Calculated properties

Calculations on Re8ScU3 (#156) with PBEsol (remark: doubtful: the cell and its end members may not have kept one structure) yield an energy of mixing from URe2 and ScRe2 in the P63/mmc structure of 52.99 meV/atom.